Computed values

Calculations on the reaction O-H* + MoF6 → O-MoF5* + HF (with that O pulled off the surface) on hydroxylated (-111) surface of monoclinic HfO2 with terminal and bridging OH coverages of 2.3 and 2.3 nm⁻², respectively (1.31 nm² cell, gas at 10 Pa) with transition-state theory on ωB97M-V//r2SCAN+rVV10 (remark: r2SCAN+rVV10 missed its lab check on sticking probabilities; a lower path may exist; with estimated vibrations) yield a log10 of the reverse rate constant in s⁻¹ (250 °C) of 7.9 and a log10 of the reaction probability per collision (250 °C) of 0.0. With transition-state theory on optB88-vdW//r2SCAN+rVV10, we obtain for the reaction C5H14NSi* → CH2* + C4H12NSi* at a full inhibitor layer of (dimethylamino)trimethylsilane (bound by SiMe3(NMe2) → SiC5H14N* + ½ H2; 1.9 per nm²) on bare Ru(0001) (1.57 nm² cell) (remark: r2SCAN+rVV10 missed its lab check on layers' densities and losses; a lower path may exist; the products may lie far above their lowest places; with estimated vibrations) a log10 of the reverse rate constant in s⁻¹ (250 °C) of 9.5. Calculations on the reaction Hf(NEtMe)4 → Hf(NEtMe)3* + NEtMe* (Hf(NEtMe)4 = tetrakis(ethylmethylamido)hafnium) on a-Al2O3 with 7.2 F/nm² (2.22 nm² cell, gas at 10 Pa) with transition-state theory on rev-vdW-DF2//r2SCAN+rVV10 (remark: this method missed its lab check on sticking probabilities; one patch of a glass that a learned potential made; the slab has a lower form) yield a log10 of the reverse rate constant in s⁻¹ (250 °C) of -6.4 and a log10 of the reaction probability per collision (250 °C) of 0.0. Calculations on the reaction MoO2Cl2 → MoOCl2* + O* at a full inhibitor layer of butanethiol (bound by BuSH → C4H9S* + ½ H2; 6.1 per nm²), less one molecule per cell, on clean W(110) (1.48 nm² cell, gas at 10 Pa) with transition-state theory on optB88-vdW//r2SCAN+rVV10 (remark: not checked against measurements; from a constrained structure, not a true saddle; the rate leaves out the wait in a deeper state, so may be far too fast; the reference layer relaxed to a lower form; the top may be a constrained point on the way into the layer; with estimated vibrations) yield a log10 of the reverse rate constant in s⁻¹ (400 °C) of -10.5 and a log10 of the reaction probability per collision (400 °C) of -0.2. With transition-state theory on r2SCAN+rVV10, we obtain for the reaction Ru(dmpd)2 → C14H21Ru* + H* (by C-H scission; Ru(dmpd)2 = bis(2,4-dimethylpentadienyl)ruthenium) at a full inhibitor layer of butanethiol (bound by BuSH → C4H9S* + ½ H2; 6.1 per nm²), less one molecule per cell, on clean Cu(111) (1.48 nm² cell, gas at 10 Pa) (remark: not checked against measurements; a higher saddle may lie on the way; a product has no bond to the surface, and might desorb; a surface atom is drawn up, over an unknown barrier; an unconfirmed saddle; with estimated vibrations) a log10 of the reverse rate constant in s⁻¹ (250 °C) of -1.6. Calculations on the reaction [C4H9S]* + Hf(NMe2)4 → NMe2* + [C4H9S]Hf(NMe2)3 (Hf(NMe2)4 = tetrakis(dimethylamido)hafnium) at a full inhibitor layer of butanethiol (bound by BuSH → C4H9S* + ½ H2; 6.5 per nm²) on bare NiAl(110) (0.92 nm² cell, gas at 10 Pa) with transition-state theory on r2SCAN+rVV10 (remark: not checked against measurements; a higher saddle may lie on the way; a surface atom is drawn up, over an unknown barrier; an inhibitor lifts off the surface, over an unknown barrier; from a constrained structure, not a true saddle; includes a rearrangement of the surface; the products lie above the transition state; the top may be a constrained point on the way into the layer; with estimated vibrations) yield a log10 of the reverse rate constant in s⁻¹ (250 °C) of 11.7 and a log10 of the reaction probability per collision (250 °C) of -33.0. With transition-state theory on optB88-vdW//r2SCAN+rVV10, we obtain for the reaction Ru(EtCp)(NC4H4) → C11H12NRu* + H* (by C-H scission, on the surface's metal atoms; Ru(EtCp)(NC4H4) = (ethylcyclopentadienyl)(pyrrolyl)ruthenium) at a full inhibitor layer of aniline (bound by aniline → C6H6N* + ½ H2; 4.5 per nm²), less one molecule per cell, on clean (100) surface of TiN (1.78 nm² cell, gas at 10 Pa) (remark: not checked against measurements; other bonds change too; with estimated vibrations) a log10 of the reverse rate constant in s⁻¹ (250 °C) of 10.8. With transition-state theory on rev-vdW-DF2//r2SCAN+rVV10, we obtain for the reaction O-H* + MoCl5 → O-MoCl4* + HCl at a full inhibitor layer of trimethoxy(propyl)silane (bound by Si(nPr)(OMe)3 + H* → SiC5H13O2* + CH4O; 2.3 per nm²), less one molecule per cell, on hydroxylated m-ZrO2(-111) surface (4.5 bridging OH/nm²) (1.33 nm² cell, gas at 10 Pa) (remark: not checked against measurements; other bonds change too; with estimated vibrations) a log10 of the reverse rate constant in s⁻¹ (400 °C) of 11.1 and a log10 of the reaction probability per collision (400 °C) of 0.0. With transition-state theory on optB88-vdW//r2SCAN+rVV10, we obtain for the reaction C8H17S* + H2 → OctSH + H* at a full inhibitor layer of 1-octanethiol (bound by OctSH → C8H17S* + ½ H2; 5.9 per nm²) on clean Mo(110) (1.54 nm² cell, gas at 10 Pa) (remark: r2SCAN+rVV10 missed its lab check on layers' densities and losses; a higher saddle may lie on the way) a log10 of the reverse rate constant in s⁻¹ (250 °C) of 8.2 and a log10 of the reaction probability per collision (250 °C) of -24.8. With transition-state theory on r2SCAN+rVV10, we obtain for the reaction N-H* + MoO2Cl2 → N-MoO2Cl* + HCl on dimerized Si(100)-(2×1) slab bearing one NH2 per dimer along one side of the row and one H per dimer along the other (1.18 nm² cell, gas at 10 Pa) (remark: this method missed its lab check on sticking probabilities; the adsorbed by-product has given its proton to another atom) a log10 of the reverse rate constant in s⁻¹ (250 °C) of 10.7. Calculations on the reaction C4H9S* + H2 → BuSH + H* at a full inhibitor layer of butanethiol (bound by BuSH → C4H9S* + ½ H2; 6.1 per nm²) on clean Co(0001) (1.47 nm² cell, gas at 10 Pa) with transition-state theory on r2SCAN+rVV10 (remark: this method missed its lab check on layers' densities and losses; a higher saddle may lie on the way; a lower path may exist; the saddle may be that of another motion) yield a log10 of the reverse rate constant in s⁻¹ (250 °C) of 7.3 and a log10 of the reaction probability per collision (250 °C) of -13.0. With transition-state theory on optB88-vdW//r2SCAN+rVV10, we obtain for the reaction Hf(NMe2)4 → C8H23HfN4* + H* (by C-H scission; Hf(NMe2)4 = tetrakis(dimethylamido)hafnium) at a full inhibitor layer of (dimethylamino)trimethylsilane (bound by SiMe3(NMe2) → SiC4H12N* + CH3*; 1.1 per nm²) on clean tungsten-terminated WC(0001) (0.88 nm² cell, gas at 10 Pa) (remark: not checked against measurements; from a constrained structure, not a true saddle; other bonds change too; with estimated vibrations) a log10 of the reverse rate constant in s⁻¹ (250 °C) of 4.3. With transition-state theory on HSE06-D3(BJ)//r2SCAN+rVV10, we obtain for the reaction O-H* + MoF6 → O-MoF5* + HF on GaN(0001) with 0.75 ML OH + 0.25 ML H2O on the surface Ga atoms (1.05 nm² cell, gas at 10 Pa) (remark: r2SCAN+rVV10 missed its lab check on sticking probabilities; a higher saddle may lie on the way; the polar slab has an unscreened field; the slab has a lower form) a log10 of the reverse rate constant in s⁻¹ (250 °C) of 9.7 and a log10 of the reaction probability per collision (250 °C) of 0.0. Calculations on the reaction Co(C5H5)* + H2 → CoH(C5H5)* + H* (with that H on an atom that held the fragment) on Cu2O(100) with 5.6 bridging OH per nm² (a model of copper's native oxide), carrying the product of O-H* + CoCp2 → O-Co(C5H5)* + CpH (1.43 nm² cell, gas at 10 Pa) with transition-state theory on r2SCAN+rVV10 (remark: not checked against measurements; a spin crossing wasn't calculated; the precursor's own reaction is doubtful) yield a log10 of the reverse rate constant in s⁻¹ (250 °C) of 0.4. Calculations on the reaction [C8H17O3P]H* + Hf(NMe2)4 → [C8H17O3P]Hf(NMe2)3* + HNMe2 (Hf(NMe2)4 = tetrakis(dimethylamido)hafnium) at a full inhibitor layer of octylphosphonic acid (bound by OctPO3H2 + OH* → PC8H18O3* + H2O; 4.1 per nm²) on a-SiO2 with an OH site density of 4.1 sites/nm² (1.45 nm² cell, gas at 10 Pa) with transition-state theory on rev-vdW-DF2//r2SCAN+rVV10 (remark: not checked against measurements; a product has no bond to the surface, and might desorb; one patch of a glass that a learned potential made; the slab has a lower form; with estimated vibrations) yield a log10 of the reverse rate constant in s⁻¹ (250 °C) of 12.2. With transition-state theory on r2SCAN+rVV10, we obtain for the reaction N-H* + MoCl5 → N-MoCl4* + HCl at a full inhibitor layer of phenol (bound by phenol → C6H5O* + H*; 1.7 per nm²), less one molecule per cell, on amorphous Si3N4 film surface with NH2 and NH site densities of 4.3 and 4.3 nm⁻², respectively (1.16 nm² cell, gas at 10 Pa) (remark: not checked against measurements; its edge-sharing tetrahedra may be unusually reactive; one patch of a glass that a learned potential made; the slab has a lower form; with estimated vibrations) a log10 of the reverse rate constant in s⁻¹ (400 °C) of 9.3 and a log10 of the reaction probability per collision (400 °C) of -0.3. With transition-state theory on optB88-vdW//r2SCAN+rVV10, we obtain for the reaction SiC5H14N* → SiC4H12N* + CH* + H* at a full inhibitor layer of (dimethylamino)trimethylsilane (bound by SiMe3(NMe2) → SiC5H14N* + ½ H2; 1.9 per nm²) on clean Ir(111) (1.59 nm² cell) (remark: r2SCAN+rVV10 missed its lab check on layers' densities and losses; other bonds change too; the products may lie far above their lowest places; with estimated vibrations) a log10 of the reverse rate constant in s⁻¹ (250 °C) of -0.7. Calculations on the reaction Ta(NMe2)5 → Ta(NMe2)4* + NMe2* (Ta(NMe2)5 = pentakis(dimethylamido)tantalum) on distorted bare cubic TaN(100) surface (1.54 nm² cell, gas at 10 Pa) with transition-state theory on rev-vdW-DF2//r2SCAN+rVV10 (remark: this method missed its lab check on sticking probabilities; a higher saddle may lie on the way; a structure isn't fully relaxed; its electronic state is in doubt; the ideal slab's distortion is peculiar to this cell; the saddle covers only part of the step; the saddle may be that of another motion) yield a log10 of the reverse rate constant in s⁻¹ (250 °C) of -9.7 and a log10 of the reaction probability per collision (250 °C) of 0.0.